{"compound": "AgBi3O6", "space_group": "P2/m", "method": "PBEsol+U", "remark": "doubtful", "hole mass (harmonic mean over directions) [m_e]": 3.903}
{"compound": "Bi2GaS4I", "space_group": "C2/m, #12", "method": "BLYP", "remark": "doubtful", "hole mass (harmonic mean over directions) [m_e]": 0.923}